{"formula": "tetragonal La₂Ni₃PtGe₄", "sg": "P4̄m2", "xc": "HISS", "atomic volume [A^3/atom]": 17}
{"formula": "hexagonal La₃FeGa₃Ge₂(101̄0) slab", "sg": "P6̄2m", "case": "18.5 Å film", "xc": "N12", "theoretical VBM–CBM gap [eV]": 0.0}
{"formula": "monoclinic SrCa₂YPt", "sg": "P2/m", "case": "point defect K_Sr, 1 in 6", "xc": "PBEsol", "lattice parameter along the a axis [angstrom]": 5.424, "b lattice parameter [angstrom]": 5.686, "length of lattice vector c [angstrom]": 5.687, "⟨dNN⟩ (dopant site, 12-fold coordination) [angstrom]": 3.995, "ΔV/V (per-atom volumes) [%]": 0.423}
{"formula": "tetragonal Co₂PdAl₃(110) slab", "sg": "P4/mmm", "case": "4.0 Å film", "xc": "r2SCAN", "net magnetization [Bohr magnetons per atom]": 0.4}
{"formula": "cubic Y₂IrNi", "sg": "Fm3̄m", "case": "point defect V_Ir×, 32-atom cell", "xc": "r²SCAN+rVV10", "average DOS within approximately ±0.4 eV of the Fermi level [states/eV per atom]": 0.532}
{"formula": "tetragonal Ca₂MgPt₄Al₃", "sg": "P4̄m2", "case": "point defect V_Ca×, 40-atom cell, from the pure elements", "xc": "PET-OMAD-S (machine-learned potential)", "formation enthalpy [eV]": 3.1}
{"formula": "monoclinic Pt₃AgCu₈(001) slab", "sg": "C2/m", "case": "6.4 Å film", "xc": "HSE06", "remark": "doubtful", "average DOS within approximately ±0.2 eV of the Fermi level [states/eV per atom]": 0.223}
{"formula": "Pd2Ni3", "sg": "R-3m", "case": "(10-11) surface, 4.5 Å film", "xc": "r²SCAN+rVV10", "average DOS within approximately ±0.2 eV of the Fermi level [states/eV per atom]": 1.166, "spin polarisation of the electronic states near the Fermi level [%]": -61.06, "maximum site-projected spin moment [Bohr magnetons]": 0.993}
{"formula": "Sr6As2PAt3", "sg": "C2/m", "xc": "PET-MAD-S 1.6 (machine-learned potential)", "atomic volume [A^3/atom]": 38}
{"formula": "cubic HfGe", "sg": "Fm3̄m", "case": "point defect V_Hf×, 32-atom cell, Ge-rich", "xc": "MACE-MPA-0 (machine-learned potential)", "formation enthalpy [eV]": 2.2}
{"formula": "monoclinic Ca₂Hf₃O₈(100) slab", "sg": "C2/m", "case": "5.2 Å film", "xc": "HSE06", "ionization potential (IP) [eV]": 5.1}
{"formula": "Ag2SiAs2", "sg": "I-42d", "case": "(110) surface, 9.6 Å film", "xc": "PBEsol", "CBM depth below vacuum [eV]": 4.1}
{"formula": "chalcopyrite AgAlS₂", "sg": "I4̄2d", "case": "point defect B_Al, 1 in 10", "xc": "LDA", "theoretical maximum gap around the Fermi energy [eV]": 1.785, "theoretical E_gap (HOMO-LUMO) [eV]": 1.785, "observed": "undoped AgAlS2 (chalcopyrite, I-42d): band gap 3.13 eV"}
{"formula": "BaCuZnAl", "sg": "R3m", "case": "neutral H interstitial, 32-atom cell, from the pure elements", "xc": "HSE06", "remark": "doubtful: it includes the strain energy of another functional's geometry", "formation enthalpy [eV]": -0.7}
{"formula": "tetragonal Ru₄IrNiAl₆", "sg": "P4mm", "case": "point defect V_Ru× (site 3 of 4), 48-atom cell, from the pure elements", "xc": "HSE06", "remark": "doubtful: it includes the strain energy of another functional's geometry", "formation enthalpy [eV]": 1.7}
{"formula": "hexagonal WMo₂CrN₄", "sg": "P6̄m2", "case": "point defect O_N (next to 3 Mo and 3 W), 1 in 16", "xc": "r²SCAN+rVV10", "substitution energy E_sub [eV]": -0.4}
{"formula": "tetragonal K₃In₂Br₅(110) slab", "sg": "I4/mmm", "case": "6.5 Å film", "xc": "HSE06", "surface energy per unit area [J m-2]": 0.1}
{"formula": "monoclinic HfZrSSe₃", "sg": "Cm", "case": "nanosheet, 1 layer", "xc": "HSE06@PBE", "theoretical VBM–CBM gap [eV]": 1.4}
{"formula": "trigonal AuCu₅Sn₃Bi₃", "sg": "P3m1", "case": "point defect Auᵢ×, 36-atom cell, from the pure elements", "xc": "MACE-MPA-0 (machine-learned potential)", "formation enthalpy [eV]": -0.2}
{"formula": "cubic Mg₂C(111) slab", "sg": "Fm3̄m", "case": "12.5 Å film", "xc": "HSE06", "ionization potential (IP) [eV]": 3.2}
{"formula": "monoclinic BaPbHfZrO₆", "sg": "Cm", "xc": "LDA", "remark": "doubtful", "hole effective mass mh* harmonically averaged over directions [m_e]": 1.302}
{"formula": "hexagonal Sr₂PdCuAs₂(112̄0) slab", "sg": "P6̄m2", "case": "4.2 Å film", "xc": "HSEsol", "E_vac − EF [eV]": 3.8}
{"formula": "L12 FePd₃", "case": "point defect Rh_Pd, 1 in 24", "xc": "HSE06", "average DOS within approximately ±0.4 eV of the Fermi level [states/eV per atom]": 0.400, "spin polarisation of the electronic states near the Fermi level [%]": -31.26, "maximum site-projected spin moment [Bohr magnetons]": 3.839}
{"formula": "orthorhombic Rh₆Zn₅B(001) slab", "sg": "Immm", "case": "18.4 Å film", "xc": "HSE06", "E_vac − EF [eV]": 4.7}
{"formula": "Si2SO3", "sg": "C2", "xc": "PBEsol", "GH [GPa]": 28.58, "modulus of elasticity (Hill average) [GPa]": 64.38, "SiS₂–SiO₂ mixing energy (I4̄2d endmembers as reference) [meV/atom]": 62.65, "Poisson's ratio (Hill)": 0.126, "longitudinal sound speed in the polycrystalline material [km s⁻¹]": 5.436, "polycrystalline shear wave velocity [km s⁻¹]": 3.555}
{"formula": "monoclinic MgCd₂Se₃(110) slab", "sg": "C2/m", "case": "11.2 Å film", "xc": "HISS+SOC", "remark": "doubtful: it includes the strain energy of another functional's geometry", "surface energy per unit area [J m-2]": 0.4}
{"formula": "orthorhombic Ga₅Ge(010) slab", "sg": "Cmmm", "case": "11.9 Å film", "xc": "HSE06", "E_vac − EF [eV]": 4.3}
{"formula": "Nb4WC2N3", "sg": "P-6m2", "case": "Hf substituting for W, 1 in 4", "xc": "HSE06", "average DOS within approximately ±0.4 eV of the Fermi level [states/eV per atom]": 0.288}
{"formula": "tetragonal Pb₂Sn₂S₃Se(110) slab", "sg": "P4mm", "case": "14.7 Å film", "xc": "SCAN", "remark": "doubtful: it includes the strain energy of another functional's geometry", "surface energy per unit area [J m-2]": 0.2}
{"formula": "monoclinic Ni₂AuAl₅", "sg": "P2", "xc": "PET-OMat-S (machine-learned potential)", "atomic volume [A^3/atom]": 14}
{"formula": "trigonal Ru₂Cu₇Al₃", "sg": "P3m1", "case": "point defect V_Cu× (next to 3 Al and 8 Cu), 36-atom cell, from the pure elements", "xc": "PBEsol", "formation enthalpy [eV]": 0.4}
{"formula": "TiMo3Si2C6", "sg": "P3m1", "case": "V substituting for Ti, 1 in 4", "xc": "r2SCAN", "average DOS within approximately ±0.4 eV of the Fermi level [states/eV per atom]": 0.435}